Crystal, Symmetry, Case, Theory, Remark, Result, experiment
N4NbTa2Zr, "Pmm2, no. 25", -, MACE-MPA-0 (machine-learned potential), -, ΔE_f -1.25 eV per atom, -
In2O7Si2, "P21/c, no. 14", -, DFT (r2SCAN), -, calculated VBM–CBM gap 3.59 eV, -
LaScZn4, "P6/mmm, no. 191", -, SevenNet-0 (machine-learned potential), without LO-TO splitting, ω_max(Γ) 153 cm⁻¹, -
Ti6N, P-31m, "+1.5% biaxial strain in the (0001) plane, other dimensions held", GFN1-xTB (tight binding), without LO-TO splitting, ω_max(Γ) 316 cm⁻¹, -
Ag3Mg2Sr, "P6/mmm, no. 191", -, MACE-MPA-0 (machine-learned potential), -, lowest zone-center optical phonon frequency (negative if imaginary) -34.48 cm⁻¹, -
rhombohedral BaTiO3, R3m, -1.6% uniaxial strain along [1-100], DFT (r2SCAN), -, "energy relative to the unstrained structure 2.238 meV atom⁻¹; uniaxial stress (+ tensile, − compressive) -3.644 GPa", -
ordered Cs0.5Na0.5MgAs, "P4mm, no. 99", -, PBEsol+D3(BJ), -, calculated VBM–CBM gap 0.84 eV, -
MgAuCuGa, F-43m, -, DFT (r2SCAN), without LO-TO splitting, ω_max(Γ) 261 cm⁻¹, -
ferroelectric LiNbO3, R3c, -1% biaxial strain in the (11-20) plane, GW (G0W0@HSE06), -, calculated E_g (direct) 5.689 eV, "unstrained LiNbO3 (R3c): smallest direct gap 4.0 eV (single crystal, 298 K, direct transition)"
ZnZrO3, R3c, -, mTASK, doubtful, CBM effective mass 0.75 m_e, -
Ni2AuGa, Fm-3m, -, DFT (PBEsol), -, average DOS within approximately ±0.2 eV of the Fermi level 0.579 states/eV per atom; average v_F 5.415 10⁵ m/s, -
V2BC, Amm2, on the lattice of Ti2BC, hybrid DFT (HSE06), -, average DOS within approximately ±0.2 eV of the Fermi level 0.443 states/eV per atom; average v_F 4.451 10⁵ m/s, -